Computed values

Q: What does r2SCAN+rVV10 give for rock salt mercuric oxide (remark: doubtful: it includes the strain energy of another functional's geometry)?
A: The E − E(P3221) is 111.7 meV/atom.